When Rh3Sn (I4/mmm) is calculated with HISS, the lowest zone-centre optic mode frequency (negative when imaginary) is 102.1 cm-1.
When LiCa2AgBr6 (R3) (+1.5% uniaxial strain along [1-100]) is calculated with r2SCAN meta-GGA, the lowest zone-centre optic mode frequency (negative when imaginary) is 43.61 cm-1.
We ran GAM on Ti2Pt (I4/mmm) and found that its lowest zone-centre optic mode frequency (negative when imaginary) is 169.4 cm-1.
We ran HSE06 hybrid DFT on CaZrIr2 (P4/mmm) (-4.5% biaxial strain in the (001) plane) and found that its lowest zone-centre optic mode frequency (negative when imaginary) is 89.76 cm-1.
We ran GGA-PBEsol on NaCdAsO4 (I-4) and found that its lowest zone-centre optic mode frequency (negative when imaginary) is 96.43 cm-1, its average electronic part of the relative permittivity is 2.958, its static refractive index n(0) averaged over directions is 1.720 and its optical birefringence (extraordinary minus ordinary) is 0.081.
When In3GaSe4 (R3m) (+1.6% uniaxial strain along [11-20], other dimensions held) is calculated with r²SCAN+D3(BJ), the lowest zone-centre optic mode frequency (negative when imaginary) is 16.73 cm-1.
We ran r2SCAN meta-GGA on TaNb2AsBi2 (Imm2) and found that its lowest zone-centre optic mode frequency (negative when imaginary) is 29.06 cm-1.
We ran r2SCAN meta-GGA on Cu2B2S3Se (C2) (+2% biaxial strain in the (001) plane, other dimensions held) and found that its lowest zone-centre optic mode frequency (negative when imaginary) is 89.93 cm-1, its average electronic part of the relative permittivity is 8.009 and its static refractive index n(0) averaged over directions is 2.830.
We ran GGA-PBEsol on La2PtNiB2N2 (P-4m2) and found that its lowest zone-centre optic mode frequency (negative when imaginary) is 107.0 cm-1, its phonon resistivity ρph perpendicular to c at T = 300 K is 26.62 micro-ohm cm, its c-axis resistivity due to electron-phonon scattering at 300 K is 28.84 micro-ohm cm, its λ is 0.582 and its electron MFP at 300 K is 5.401 nm.
When α-GeTe (R3m) (+0.75% shear strain between [0001] and [1-100]) is calculated with GGA-PBEsol, the lowest zone-centre optic mode frequency (negative when imaginary) is 73.39 cm-1.
We ran SevenNet-l3i5 (machine-learned potential) on Li2Cu (I4/mmm) (on the lattice of Ag2Cu) and found that its lowest zone-centre optic mode frequency (negative when imaginary) is 242.9 cm-1.
When ScCoPdIn (F-43m) is calculated with MACE-MPA-0 (machine-learned potential), the lowest zone-centre optic mode frequency (negative when imaginary) is 131.3 cm-1.
We ran HSE06 hybrid DFT on LuMoN3 (Ama2) and found that its lowest zone-centre optic mode frequency (negative when imaginary) is 74.84 cm-1.
When Ga3PAsSb (Imm2) is calculated with GGA-PBEsol, the lowest zone-centre optic mode frequency (negative when imaginary) is 56.89 cm-1.
We ran GGA-PBEsol on InGaZnO4 (R3m) (-1.5% uniaxial strain along [1-100]) and found that its lowest zone-centre optic mode frequency (negative when imaginary) is 85.28 cm-1.
We ran GGA-PBEsol on Ti2AgNiAl2 (P-6m2) and found that its lowest zone-centre optic mode frequency (negative when imaginary) is 90.51 cm-1.